{"compound": "C₂Cr₃HfN₂", "space_group": "No. 166", "method": "HISS", "remark": "not the ground state", "calculated energy band gap [eV]": 0.0}
{"compound": "In2Al5P3As4", "space_group": "R3m", "system": "at 4 GPa", "method": "M06-2X", "calculated energy band gap [eV]": 3.6}